First-principles data

At the HSE06 on r2SCAN geometries level, an O atom (bonded to 1 Ga and 2 Zn at 1.82 to 1.95 Å) (the highest in coupling of 3 such) in amorphous gallium-zinc oxide (1:1 Ga:Zn) (undefected host, quenched structure no. 5) (remark: such values missed their lab check; a learned potential made the glass) shows a ¹⁷O QCC (C_Q) of 5.20 MHz.

At the HSE06 on r2SCAN geometries level, an O atom (bonded to 2 Ga and 1 Zn; 2.68 Å from the defect) at interstitial H (charge -1; as a hydroxyl; nearest metals Ga at 2.4 Å, Ga at 2.6 Å, Zn at 2.6 Å, Ga at 2.7 Å and Zn at 2.9 Å) in amorphous gallium-zinc oxide (5:1 Ga:Zn) (remark: such values missed their lab check; a learned potential made the glass; metals trap two of the electrons; includes a lasting rearrangement of the glass; the sign means little, as η is near 1) shows a ¹⁷O QCC (C_Q) of 5.05 MHz.

According to LAK on r2SCAN geometries, an O atom (of a hydroxyl; neighbours In at 2.22 Å (which has 5 O), Ga at 2.22 Å (6 O), In at 2.43 Å (6 O); H at 0.971 Å; 0.97 Å from the defect) at interstitial H (charge +1; as a hydroxyl; nearest metals In at 2.6 Å, Ga at 2.6 Å, In at 2.7 Å, In at 2.8 Å and In at 3.5 Å) in amorphous indium-gallium oxide (2:1 In:Ga) (remark: such values missed their lab check; a learned potential made the glass) has a ¹⁷O QCC (C_Q) of -6.60 MHz and an electric field gradient asymmetry parameter of 0.44.

At the DFT-r2SCAN level, an O atom (bonded to 2 In and 2 Zn; 2.80 Å from the defect) at an O vacancy (charge 0; the missing O was bonded to 3 In and 1 Zn; nearest metals In at 1.6 Å, In at 2.1 Å, In at 2.4 Å, Zn at 2.7 Å and In at 3.7 Å) in amorphous indium-zinc oxide (2:1 In:Zn) (remark: such values missed their lab check; a learned potential made the glass; it may ionize in a larger cell) shows a ¹⁷O QCC (C_Q) of 2.45 MHz and an electric field gradient asymmetry parameter of 0.46.

According to DFT-r2SCAN, an O atom (bonded to 2 In and 1 Ga; 3.27 Å from the defect) at an O vacancy holding two H (charge 0; as two H on metals; the missing O was bonded to 2 In and 1 Ga; nearest metals Ga at 2.0 Å, In at 2.0 Å, In at 2.2 Å, Ga at 3.2 Å and Ga at 3.4 Å) in amorphous 3:2:1 indium-gallium-zinc oxide (remark: such values missed their lab check; a learned potential made the glass) has a ¹⁷O QCC (C_Q) of 5.70 MHz and an electric field gradient asymmetry parameter of 0.25.

According to LAK on r2SCAN geometries, an O atom (bonded to 1 In and 3 Zn; 3.33 Å from the defect) at interstitial H (charge -1; as H on metal; nearest metals In at 1.9 Å, In at 2.0 Å, Zn at 2.8 Å, In at 2.9 Å and Zn at 3.1 Å) in amorphous indium-zinc oxide (1:2 In:Zn) (remark: such values missed their lab check; a learned potential made the glass; usually not the lowest form at this charge; the sign means little, as η is near 1) has a ¹⁷O QCC (C_Q) of 2.08 MHz.

According to DFT-r2SCAN, an O atom (bonded to 1 In and 3 Zn at 1.97 to 2.20 Å) in amorphous In-Zn oxide (In:Zn = 1:3) (defect-free, quenched sample 6) (remark: such values missed their lab check; a learned potential made the glass) has a ¹⁷O QCC (C_Q) of -2.43 MHz and an electric field gradient asymmetry parameter of 0.55.

At the LAK on r2SCAN geometries level, an O atom (bonded to 3 In and 1 Zn; 2.60 Å from the defect) at an O vacancy with one H 2.8 Å away (charge -1; as H on metal; the missing O was bonded to 2 In and 1 Zn; the metals nearest to the vacant site are In at 1.8 Å, Zn at 1.9 Å, In at 2.5 Å, Zn at 2.7 Å and In at 3.6 Å) in amorphous indium-zinc oxide (5:1 In:Zn) (remark: such values missed their lab check; a learned potential made the glass; it may ionize in a larger cell; metals trap two of the electrons, and in HSE06 such forms are almost never as stable as charge +1) shows a ¹⁷O QCC (C_Q) of -1.06 MHz.

At the LAK on r2SCAN geometries level, an O atom (neighbours Ga at 1.90 Å (which has 3 O), Ga at 1.91 Å (5 O), In at 2.14 Å (6 O); 2.98 Å from the defect) at an O vacancy holding one H (charge -1; as H on metal; the missing O was bonded to 3 Ga; nearest metals Ga at 1.9 Å, Ga at 2.2 Å, Ga at 2.5 Å, Ga at 2.5 Å and Ga at 2.9 Å) in amorphous indium-gallium oxide (1:2 In:Ga) (remark: such values missed their lab check; a learned potential made the glass; metals trap two of the electrons, and in HSE06 such forms are almost never as stable as charge +1; includes a lasting rearrangement of the glass) shows a ¹⁷O QCC (C_Q) of 5.30 MHz and an electric field gradient asymmetry parameter of 0.29.

According to DFT-r2SCAN, an O atom (bonded to 1 In and 2 Zn at 1.90 to 2.11 Å) in amorphous In-Ga-Zn oxide (In:Ga:Zn = 1:3:6) (defect-free, quenched sample 8) (remark: such values missed their lab check; a learned potential made the glass) has a ¹⁷O QCC (C_Q) of 5.17 MHz and an electric field gradient asymmetry parameter of 0.47.

According to HSE06 on r2SCAN geometries, an O atom (bonded to 1 Ga and 2 Zn at 1.81 to 1.93 Å) in amorphous gallium-zinc oxide (1:5 Ga:Zn) (undefected host, quenched structure no. 7) (remark: such values missed their lab check; a learned potential made the glass) has a ¹⁷O QCC (C_Q) of 4.00 MHz.

According to HSE06 on r2SCAN geometries, an O atom (bonded to 2 Ga and 1 Zn; to 1 In, 2 Ga and 1 Zn without the defect; 3.63 Å from the defect) at an O vacancy (charge +2; the missing O was bonded to 2 Ga and 1 Zn; nearest metals Ga at 1.6 Å, Ga at 2.4 Å, Zn at 2.7 Å, Ga at 3.0 Å and Ga at 3.5 Å) in amorphous 1:4:1 indium-gallium-zinc oxide (remark: such values missed their lab check; a learned potential made the glass; includes a lasting rearrangement of the glass) has a ¹⁷O QCC (C_Q) of 5.08 MHz.

At the LAK on r2SCAN geometries level, an O atom (bonded to 3 Ga; 2.93 Å from the defect) at an O vacancy (charge +2; the missing O was bonded to 3 Ga; nearest metals Ga at 1.9 Å, Ga at 1.9 Å, Ga at 2.1 Å, Ga at 3.2 Å and Zn at 3.5 Å) in amorphous gallium-zinc oxide (2:1 Ga:Zn) (remark: such values missed their lab check; a learned potential made the glass; includes a lasting rearrangement of the glass) shows a ¹⁷O QCC (C_Q) of 5.64 MHz.

At the HSE06 on r2SCAN geometries level, an O atom (bonded to 2 In and 1 Ga; 1.96 Å from the defect) at interstitial H (charge +1; as a hydroxyl; nearest metals Ga at 2.4 Å, Ga at 2.5 Å, In at 2.7 Å, Ga at 2.9 Å and Ga at 3.0 Å) in amorphous 2:3:1 indium-gallium-zinc oxide (remark: such values missed their lab check; a learned potential made the glass) shows a ¹⁷O QCC (C_Q) of 4.65 MHz.

At the HSE06 on r2SCAN geometries level, an O atom (bonded to 1 Ga and 3 Zn; 3.87 Å from the defect) at an O vacancy (charge 0; the missing O was bonded to 1 Ga and 3 Zn; nearest metals Ga at 1.4 Å, Zn at 1.6 Å, Zn at 2.2 Å, Zn at 2.3 Å and Zn at 3.2 Å) in amorphous gallium-zinc oxide (1:2 Ga:Zn) (remark: such values missed their lab check; a learned potential made the glass) shows a ¹⁷O QCC (C_Q) of 3.14 MHz.

At the LAK on r2SCAN geometries level, an O atom (bonded to 2 In and 1 Ga; to 1 In and 2 Ga without the defect; 1.95 Å from the defect) at an O vacancy (charge +2; the missing O was bonded to 4 In; nearest metals In at 2.1 Å, In at 2.2 Å, In at 2.2 Å, In at 2.2 Å and Ga at 3.4 Å) in amorphous In-Ga oxide (In:Ga = 1:1) (remark: such values missed their lab check; a learned potential made the glass) shows a ¹⁷O QCC (C_Q) of 4.56 MHz.

At the DFT-r2SCAN level, an O atom (bonded to 3 Ga at 1.82 to 2.02 Å) in amorphous indium-gallium oxide (1:5 In:Ga) (undefected host, quenched structure no. 8) (remark: such values missed their lab check; a learned potential made the glass) shows a ¹⁷O QCC (C_Q) of 3.24 MHz and an electric field gradient asymmetry parameter of 0.77.

According to HSE06 on r2SCAN geometries, an O atom (bonded to 3 In at 2.03 to 2.14 Å) in amorphous In-Ga-Zn oxide (In:Ga:Zn = 4:1:1) (defect-free, quenched sample 5) (remark: such values missed their lab check; a learned potential made the glass) has a ¹⁷O QCC (C_Q) of 5.43 MHz.

At the DFT-r2SCAN level, an O atom (bonded to 2 In and 1 Ga; 3.58 Å from the defect) at interstitial H (charge -1; as H on metal; nearest metals In at 1.8 Å, In at 2.0 Å, Ga at 2.9 Å, In at 3.1 Å and In at 3.3 Å) in amorphous indium-gallium oxide (3:1 In:Ga) (remark: such values missed their lab check; a learned potential made the glass; usually not the lowest form at this charge) shows a ¹⁷O QCC (C_Q) of 5.28 MHz and an electric field gradient asymmetry parameter of 0.64.

According to DFT-r2SCAN, an O atom (bonded to 2 In, 1 Ga and 1 Zn; 3.06 Å from the defect) at interstitial H (charge -1; as a hydroxyl; nearest metals Ga at 2.5 Å, In at 2.7 Å, In at 3.0 Å, Ga at 3.1 Å and Zn at 3.1 Å) in amorphous In-Ga-Zn oxide (In:Ga:Zn = 1:2:1) (remark: such values missed their lab check; a learned potential made the glass; it may ionize in a larger cell; metals trap two of the electrons, and in HSE06 such forms are almost never as stable as charge +1) has a ¹⁷O QCC (C_Q) of -1.94 MHz and an electric field gradient asymmetry parameter of 0.61.

At the DFT-r2SCAN level, an O atom (of a hydroxyl; neighbours In at 2.12 Å (which has 4 O), In at 2.32 Å (5 O), In at 2.60 Å (6 O); H at 0.973 Å; 0.97 Å from the defect) at interstitial H (charge +1; as a hydroxyl; nearest metals In at 2.5 Å, In at 2.7 Å, In at 2.8 Å, Zn at 2.9 Å and Zn at 3.1 Å) in amorphous 2:1:3 indium-gallium-zinc oxide (remark: such values missed their lab check; a learned potential made the glass) shows a ¹⁷O QCC (C_Q) of -5.81 MHz and an electric field gradient asymmetry parameter of 0.79.

At the DFT-r2SCAN level, an O atom (bonded to 3 Ga; 2.74 Å from the defect) at an O vacancy with one H 2.9 Å away (charge -1; as H on metal; the missing O was bonded to 3 Ga; the metals nearest to the vacant site are Ga at 1.3 Å, Ga at 1.6 Å, Ga at 2.6 Å, Ga at 3.5 Å and Ga at 3.5 Å) in a-Ga2O3 (remark: such values missed their lab check; a learned potential made the glass; metals trap two of the electrons) shows a ¹⁷O QCC (C_Q) of 6.44 MHz and an electric field gradient asymmetry parameter of 0.25.

At the LAK on r2SCAN geometries level, an O atom (bonded to 1 In and 3 Zn; 3.04 Å from the defect) at an O vacancy holding one H (charge +1; as H on metal; the missing O was bonded to 1 In and 2 Zn; nearest metals Zn at 1.9 Å, Zn at 2.0 Å, In at 2.1 Å, In at 3.3 Å and Ga at 3.4 Å) in amorphous 3:1:2 indium-gallium-zinc oxide (remark: such values missed their lab check; a learned potential made the glass) shows a ¹⁷O QCC (C_Q) of 2.74 MHz.

According to HSE06 on r2SCAN geometries, an O atom (bonded to 1 Ga and 2 Zn; 3.63 Å from the defect) at an O vacancy holding one H (charge -1; as H on metal; the missing O was bonded to 1 Ga and 2 Zn; nearest metals Zn at 1.4 Å, Ga at 1.8 Å, Zn at 2.0 Å, Zn at 3.4 Å and In at 3.6 Å) in amorphous 1:1:4 indium-gallium-zinc oxide (remark: such values missed their lab check; a learned potential made the glass; it may ionize in a larger cell; metals trap two of the electrons, and in HSE06 such forms are almost never as stable as charge +1) has a ¹⁷O QCC (C_Q) of 4.23 MHz.